First-principles data

hexagonal Co (P6₃/mmc, hexagonal), free-standing [2-1-10] nanowire (d = 1.27 nm), 30 atoms per unit cell / r2SCAN on rescaled PBEsol geometries (remark: not checked against measurements) / excess energy over the bulk crystal (0 K) 0.537 eV/atom / excess energy per nominal surface area (0 K) 2.59 J/m²
B2* → 2 B* on Al/Ir-terminated IrAl(110) / harmonic transition-state theory on optB88-vdW//rev-vdW-DF2 (remark: the same calculation in rev-vdW-DF2 missed its lab check on barriers) / log10 of the forward rate constant in s⁻¹ (200 °C) 1.6 / log10 of the forward rate constant in s⁻¹ (300 °C) 3.7 / log10 of the forward rate constant in s⁻¹ (400 °C) 5.1 / log10 of the backward rate constant in s⁻¹ (300 °C, per site at unit coverages) -3.8
monoclinic HfO₂, Ruᵢ, μ_tot(q = +2) = 2 μB, μ_tot(q = +1) = 1 μB / hybrid DFT (HSE06) (remark: the spin is unsure; such values missed their lab check) / relaxation energy (charge +2, from the geometry of charge +1) 0.87 eV / Huang Rhys factor (charge +2, from the geometry of charge +1) 18 / effective phonon energy (charge +2, along the +2/+1 configuration coordinate) 40 meV / relaxation energy (charge +1, from the geometry of charge +2) 0.86 eV / Huang Rhys factor (charge +1, from the geometry of charge +2) 18 / effective phonon energy (charge +1, along the +2/+1 configuration coordinate) 39 meV
amorphous Al₂O₃ with 7.2 OH/nm², reaction HfCl4 → HfCl3* + Cl*, surface cell area 1.11 nm² / r2SCAN+rVV10 (remark: one patch of a glass that a learned potential made; other bonds change too; the slab has a lower form) / Bader charge of the reacting O atom at the transition state -1.51 e / Bader charge of the reacting Al atom at the transition state 2.58 e / Bader charge of the reacting Hf atom at the transition state 2.60 e / Bader charge of the reacting Cl atom at the transition state -0.83 e
bare W(110) surface, inhibitor layer of butylsilane (bound by SiH3(nBu) → SiC4H11* + ½ H2), surface cell area 1.48 nm² / r2SCAN+rVV10 (remark: this method missed its lab check on layers' densities and losses; a denser layer of further products may form) / saturation coverage (until sites run out or further molecules gain over 2.0 eV less than the first) 4.7 molecules per nm²
monoclinic As2Se3 (P21/c), C on As's site, on the 4e site with 3 Se neighbours at a mean 2.42 Å / hybrid DFT (HSE06) (remark: not checked against measurements) / transition level above valence band (+1/0) 0.58 eV / transition level below conduction band (+1/0) 1.48 eV / transition level above valence band (0/-1) 1.49 eV / transition level below conduction band (0/-1) 0.57 eV
second transition state in the aqueous cleavage of the Si-O bond of Si(OSi(OH)3)2F-OSi(OH)3 (a cluster model of SiO2) by HF2⁻, 3 further explicit waters, etchant at 1 mol/L, associative path; at this point: H transfer / B3LYP-D4/C-PCM / Si-O distance (bond to the leaving group) 1.883 Å / magnitude of the imaginary frequency 412 cm-1
fluorine-on-oxygen substitutional defect in InGaZnO₄ (amorphous, 270 K/ps cooling), mean across 4 sites, defect anion's nearest neighbours 2 In and 1 Ga, Fermi level at Ec, referred to ½F₂ and ½O₂ / hybrid DFT (HSE06) (remark: a learned potential made the glass; not checked against measurements; some of its traps are shallow in r2SCAN, and may ionise in a larger cell) / formation energy (charge -1) 0.46 eV
amorphous SiO₂ with 4.1 OH groups/nm², C atom (in a molecule with no bond to the surface; bonded to 2 H, C and S) of intact adsorbed EtSH, at a coverage of 0.69/nm² / PBEsol ΔSCF on r2SCAN+rVV10 geometries (remark: its lab check passed, but had no case like this; one small patch, and a learned potential made the glass; the surface is metastable, as it has a lower form) / core-level C 1s binding energy (from the vacuum level of the adsorbate-free surface, calibrated to one measured line) 291.05 eV
TiN(100) (bare) versus OH-terminated a-SiO₂ at 4.1 per nm², initial uptake of trimethylaluminium with no inhibitor, under 10 Pa of precursor / transition-state theory on optB88-vdW//r2SCAN+rVV10 (no better than guessing on published processes) (remark: r2SCAN+rVV10 missed its lab check on sticking probabilities; first steps on ideal surfaces, not a film's selectivity; one patch of a glass that a learned potential made; the slab has a lower form; this approach missed its lab check on selectivity; uptake on TiN(100) may be too high) / log10 of the uptake rate on TiN(100) over that on SiO2 (150 °C) 0.0
gaseous nPrSH, name: 1-propanethiol / ωB97M-V//ωB97X-D3(BJ) (remark: the ion is at best metastable) / S 3p share of the extra electron's orbital in the fragmented anion 94 % / root-mean-square radius of the extra electron's orbital in the fragmented anion 1.6 Å
elementary step MoON* → MoO* + N* over Mo/N-terminated β-Mo₂N(001) / optB88-vdW//rev-vdW-DF2 (remark: this method puts whole depositions too far uphill) / reaction energy (each species adsorbed separately) 0.31 eV
the 180° domain wall on (11-20) in R3c LiNb0.136Ta0.864O3, the Y wall, one random arrangement of 220 sites / r2SCAN+rVV10 / mean bond length of Li (inside a domain) 2.142 Å / mean bond length of Ta (inside a domain) 1.990 Å / mean bond length of Nb (inside a domain) 1.995 Å / mean bond length of Li (at the wall) 2.159 Å / mean bond length of Ta (at the wall) 1.983 Å / mean bond length of Nb (at the wall) 1.987 Å
clean Si(111)-2×2 with adatoms, band of the symmetric C-H stretch of CH3 bonded to Si (one mode per cell) at the reacting site after the step SiH3CH3(g) → SiH2CH3* + H* (at an adatom and the nearest rest atom (bare Si and bare Si)), 1.5 nm² surface cell / rev-vdW-DF2 (remark: the product may have lower forms) / mean length of the stretching bonds 1.102 Å
bare Ru(0001), reaction Ru(EtCp)(NC4H4) → Ru(EtCp)* + NC4H4* (Ru(EtCp)(NC4H4) = (ethylcyclopentadienyl)(pyrrolyl)ruthenium), 1.01 nm² cell, gas at 10 Pa / transition-state theory on rev-vdW-DF2//r2SCAN+rVV10 (remark: this method missed its lab check on sticking probabilities; a higher saddle may lie on the way; crowded by its periodic images; the adsorbed molecule has a nearly broken bond; the product can fall back, so it assumes a further step that takes 1 s) / log10 of the net rate per site in s⁻¹, ignoring competing reactions (150 °C) -3.7 / log10 of the net rate per site in s⁻¹, ignoring competing reactions (250 °C) -2.8 / log10 of the net rate per site in s⁻¹, ignoring competing reactions (350 °C) -2.1 / log10 of the net rate per site in s⁻¹, ignoring competing reactions (450 °C) -1.6
HfCp2Cl2 adsorbed on TiN(111), with a full layer of O in the places of the next N, molecular adsorption, coverage 1.08 nm⁻² / rev-vdW-DF2 (remark: an idealized termination; a bond of the surface opens) / shortest bond from adsorbate Cl to surface Ti 2.39 Å
aqueous cleavage of the Si-N bond of Si(NHSiH3)2F-NHSiH3 (a cluster model of silicon nitride) by water (helped by NH4⁺), 3 additional explicit waters, etchant concentration 1 mol/L, associative mechanism, alternative to the lowest-energy path located / PBE0-D3(BJ)/SMD//B3LYP-D4 (remark: this method missed its lab check; ωB97M-V's Si-N barriers are far below those from measured etch rates) / Gibbs energy barrier at 25 °C (largest rise from the reactants or any minimum reached first) 68.4 kJ/mol
amorphous sp² network of BN, one N2 molecule, most stable site in a single supercell, center 2.8 Å from the nearest unperturbed host atom, shortest guest–host distance d(N–B) = 2.72 Å, static / r2SCAN+rVV10 (remark: the glass is a bond-switching model; for the intact gas, which may also react with the glass) / Bader charge of the molecule -0.05 e / bond length in the molecule 1.113 Å / largest displacement of an atom of the glass 0.12 Å / strain energy of the glass 0.04 eV
interstitial H in amorphous In-Ga-Zn-O with an In:Ga:Zn atomic ratio of 1:1:4, site average / HISS (remark: a learned potential made the glass; not checked against measurements; in r2SCAN it would probably ionise first at some sites) / lowest single-hop barrier (charge -1, H moves among the metals) 0.77 eV
cubic GaAs (F-43m, cubic), Si_As at the Ga core of the 30° Shockley partial dislocation, Burgers vector 1/6⟨112⟩, line along ⟨110⟩, glide plane (111), core structure: glide set, with its core atoms paired along the line, one defect per 16.0 Å of line / DFT (r2SCAN) (remark: this method missed its lab check in Si; only the best place tried, as it's hardly bound or is repelled; includes the potential of a charged line, which depends on the cell) / binding energy to the dislocation (positive if they attract, Fermi level at mid-gap, charge +1 at the core and -1 in the bulk) -0.06 eV
Ge, Li_Ge, q = -3, Li relaxed into a vacancy–Li_i-like complex, phonon–electron scattering omitted, n_def = 1 × 10^20 cm^-3 / HSE06 (partly with r2SCAN force constants) + T-matrix and Boltzmann transport (remark: the same calculation in r2SCAN missed its lab check on dopants that give free carriers; rough, as its electronic state depends on the k-points; rough, as an atom is too loosely held to be harmonic) / mean phonon-defect scattering rate from the force-constant change alone (0.5 THz) 0.27 ns⁻¹ / mean phonon-defect scattering rate from the force-constant change alone (1 THz) 6.3 ns⁻¹ / mean phonon-defect scattering rate from the force-constant change alone (1.5 THz) 61 ns⁻¹ / mean phonon-defect scattering rate from the force-constant change alone (2 THz) 120 ns⁻¹ / mean phonon-defect scattering rate from the force-constant change alone (3 THz) 100 ns⁻¹ / mean phonon-defect scattering rate from the force-constant change alone (4 THz) 140 ns⁻¹
reaction HMe-amd* → Me-amd* + H* on Al/Ni-terminated NiAl(110), HMe-amd: N,N'-dimethylacetamidine, Me-amd: N,N'-dimethylacetamidinate / rev-vdW-DF2 (remark: this method missed its lab check) / activation barrier from the adsorbed reactant 0.52 eV / energy of the transition state relative to the gas-phase reactant -0.81 eV
pair of neutral K and Fe atoms in vacuum, lowest-lying state found, measured from the free-atom dissociation limit / scalar-relativistic Hartree-Fock (remark: not checked against measurements) / interaction energy (0.5 Å apart) 957.1 eV / interaction energy (0.6 Å apart) 536.9 eV / interaction energy (0.7 Å apart) 295.6 eV / interaction energy (0.8 Å apart) 174.5 eV / interaction energy (0.9 Å apart) 111.4 eV / interaction energy (1 Å apart) 74.95 eV
a-InGaO (In:Ga = 3:1), In atom (bonded to 5 O; to 6 O without the defect; 2.26 Å from the defect) at an O vacancy (charge +2; the missing O was bonded to 3 In; nearest metals In at 2.3 Å, In at 2.4 Å, In at 2.5 Å, In at 2.8 Å and Ga at 3.7 Å) / DFT (r2SCAN) (remark: such values missed their lab check, which had only other elements; a learned potential made the glass) / quadrupole coupling C_Q of ¹¹⁵In 251 MHz / field-gradient asymmetry η 0.35